Simulation summary

| Compound | Symmetry | Functional | Result |
|---|---|---|---|
| AlBaSn | No. 187 | DFT-r2SCAN | mean Bader basin volume (Ba) 30.7 Å³; mean Bader basin volume (Al) 21.3 Å³; mean Bader basin volume (Sn) 45.7 Å³ |
| PdCuIn4 | P4/mmm | DFT-r2SCAN | mean Bader basin volume (Pd) 21.9 Å³; mean Bader basin volume (Cu) 17.0 Å³; mean Bader basin volume (In) 22.2 Å³ |
| GaIrMnNb | No. 216 | DFT-r2SCAN | mean Bader basin volume (Nb) 13.5 Å³; mean Bader basin volume (Mn) 11.9 Å³; mean Bader basin volume (Ir) 21.2 Å³; mean Bader basin volume (Ga) 13.2 Å³ |
| La₈Sb₅Se | No. 82 | r²SCAN+rVV10 | mean Bader basin volume (La) 25.5 Å³; mean Bader basin volume (Sb) 40.5 Å³; mean Bader basin volume (Se) 33.0 Å³ |
| Mn2Ni2IrPtAl2 | P-4m2 | DFT-r2SCAN | mean Bader basin volume (Mn) 10.1 Å³; mean Bader basin volume (Ni) 13.6 Å³; mean Bader basin volume (Ir) 24.3 Å³; mean Bader basin volume (Pt) 23.5 Å³; mean Bader basin volume (Al) 5.5 Å³ |
| Sc2RuGe | P4/mmm | DFT-r2SCAN | mean Bader basin volume (Sc) 10.6 Å³; mean Bader basin volume (Ru) 24.5 Å³; mean Bader basin volume (Ge) 23.2 Å³ |
| Bi₂Mg | No. 12 | r²SCAN+rVV10 | mean Bader basin volume (Mg) 8.0 Å³; mean Bader basin volume (Bi) 38.9 Å³ |
| La₆SiZn₅ | No. 65 | DFT-r2SCAN | mean Bader basin volume (La) 25.2 Å³; mean Bader basin volume (Zn) 26.8 Å³; mean Bader basin volume (Si) 31.0 Å³ |
| Nb3AtBr7 | P3m1 | r²SCAN+rVV10 | mean Bader basin volume (Nb) 14.7 Å³; mean Bader basin volume (At) 37.2 Å³; mean Bader basin volume (Br) 32.7 Å³ |
| CGe₃La₅ | No. 193 | DFT-r2SCAN | mean Bader basin volume (La) 24.2 Å³; mean Bader basin volume (Ge) 35.6 Å³; mean Bader basin volume (C) 18.7 Å³ |
| ClGdH₂S₂ | No. 11 | r²SCAN+rVV10 | mean Bader basin volume (Gd) 16.1 Å³; mean Bader basin volume (H) 7.3 Å³; mean Bader basin volume (S) 23.6 Å³; mean Bader basin volume (Cl) 26.5 Å³ |
| Br₆CsHgSc | No. 149 | r²SCAN+rVV10 | mean Bader basin volume (Cs) 39.7 Å³; mean Bader basin volume (Hg) 21.0 Å³; mean Bader basin volume (Sc) 10.4 Å³; mean Bader basin volume (Br) 39.4 Å³ |
| Ta₃V₈Zr | No. 156 | DFT-r2SCAN | mean Bader basin volume (Zr) 14.7 Å³; mean Bader basin volume (Ta) 18.8 Å³; mean Bader basin volume (V) 14.0 Å³ |
| CCoFe₂Zn | No. 12 | DFT-r2SCAN | mean Bader basin volume (Fe) 10.9 Å³; mean Bader basin volume (Co) 11.2 Å³; mean Bader basin volume (Zn) 13.4 Å³; mean Bader basin volume (C) 8.8 Å³ |
| CaCuPdY | No. 38 | DFT-r2SCAN | mean Bader basin volume (Ca) 14.6 Å³; mean Bader basin volume (Y) 18.2 Å³; mean Bader basin volume (Pd) 31.1 Å³; mean Bader basin volume (Cu) 26.7 Å³ |
| Au₆Ba₂SbSn | No. 12 | DFT-r2SCAN | mean Bader basin volume (Ba) 27.9 Å³; mean Bader basin volume (Au) 26.8 Å³; mean Bader basin volume (Sn) 23.7 Å³; mean Bader basin volume (Sb) 27.4 Å³ |
| O₇P₂RaZn | No. 2 | DFT-r2SCAN | mean Bader basin volume (Ra) 27.2 Å³; mean Bader basin volume (Zn) 10.2 Å³; mean Bader basin volume (P) 2.8 Å³; mean Bader basin volume (O) 15.4 Å³ |
| AgLaSn₂ | No. 63 | DFT-r2SCAN | mean Bader basin volume (La) 26.0 Å³; mean Bader basin volume (Ag) 22.6 Å³; mean Bader basin volume (Sn) 29.5 Å³ |
| Mo3Fe2N | P4132 | DFT-r2SCAN | mean Bader basin volume (Mo) 13.9 Å³; mean Bader basin volume (Fe) 12.4 Å³; mean Bader basin volume (N) 8.5 Å³ |
| BiInNbO₆ | No. 102 | DFT-r2SCAN | mean Bader basin volume (Bi) 15.3 Å³; mean Bader basin volume (In) 11.7 Å³; mean Bader basin volume (Nb) 9.2 Å³; mean Bader basin volume (O) 13.8 Å³ |
| Cl₄I₂ReTl₂ | No. 12 | r²SCAN+rVV10 | mean Bader basin volume (Tl) 30.9 Å³; mean Bader basin volume (Re) 14.4 Å³; mean Bader basin volume (I) 39.6 Å³; mean Bader basin volume (Cl) 28.4 Å³ |
| perovskite YTiO3 | Pnma | r²SCAN+U | mean Bader basin volume (Y) 12.1 Å³; mean Bader basin volume (Ti) 7.8 Å³; mean Bader basin volume (O) 12.7 Å³ |
| AgMg₄Zn₂ | No. 166 | DFT-r2SCAN | mean Bader basin volume (Mg) 7.8 Å³; mean Bader basin volume (Ag) 30.3 Å³; mean Bader basin volume (Zn) 37.1 Å³ |
| Ba2RhGa | R3m | r²SCAN+rVV10 | mean Bader basin volume (Ba) 47.1 Å³; mean Bader basin volume (Rh) 29.6 Å³; mean Bader basin volume (Ga) 22.2 Å³ |
| Au₅Ba₈F | No. 82 | DFT-r2SCAN | mean Bader basin volume (Ba) 37.9 Å³; mean Bader basin volume (Au) 53.2 Å³; mean Bader basin volume (F) 19.7 Å³ |
| Sc3AsP2 | P-3m1 | DFT-r2SCAN | mean Bader basin volume (Sc) 10.7 Å³; mean Bader basin volume (As) 29.0 Å³; mean Bader basin volume (P) 27.5 Å³ |
| DyGeMn | No. 62 | DFT-r2SCAN | mean Bader basin volume (Dy) 17.5 Å³; mean Bader basin volume (Mn) 16.3 Å³; mean Bader basin volume (Ge) 25.4 Å³ |
| W2Zn9Ga3 | P-3m1 | DFT-r2SCAN | mean Bader basin volume (W) 17.7 Å³; mean Bader basin volume (Zn) 15.1 Å³; mean Bader basin volume (Ga) 16.6 Å³ |
| ordered Sn₀.₇₅Ge₀.₂₅Br₂ | No. 166 | r²SCAN+rVV10 | mean Bader basin volume (Sn) 23.4 Å³; mean Bader basin volume (Ge) 18.0 Å³; mean Bader basin volume (Br) 37.7 Å³ |
| In₂IrLa₄ | No. 12 | DFT-r2SCAN | mean Bader basin volume (La) 27.0 Å³; mean Bader basin volume (Ir) 34.1 Å³; mean Bader basin volume (In) 40.1 Å³ |
| Cl₁₀NbP | No. 2 | r²SCAN+rVV10 | mean Bader basin volume (Nb) 10.7 Å³; mean Bader basin volume (P) 5.8 Å³; mean Bader basin volume (Cl) 29.2 Å³ |
| BaSrFeO4 | Cmcm | r²SCAN+U | mean Bader basin volume (Ba) 22.0 Å³; mean Bader basin volume (Sr) 16.8 Å³; mean Bader basin volume (Fe) 6.9 Å³; mean Bader basin volume (O) 13.3 Å³ |